DFT results

## α-cristobalite SiO<sub>2</sub>(101) at a hydroxyl coverage of 4.9 nm⁻² (one OH per silanol Si), reaction O-Zr(MeCp)2(OMe)* + H2O → O-Zr(MeCp)2(OH)* + MeOH (co-reactant's ligand exchange; following O-H* + Zr(MeCp)2Me(OMe) → O-Zr(MeCp)2(OMe)* + CH4; the grafted Zr is bonded to one O of the surface), simulation box cross-sectional area: 1.63 nm2
rev-vdW-DF2//r²SCAN+rVV10 results
remark: not checked against measurements
reactant adsorption energy (negative if bound): -0.50 eV
reaction energy from separated reactants to separated products: 0.03 eV
net energy change from isolated reactants to isolated products at the most favorable site examined: -0.05 eV
reaction energy from isolated reactants to adsorbed products (before desorption): -0.41 eV
energy of desorption of the volatile reaction product: 0.44 eV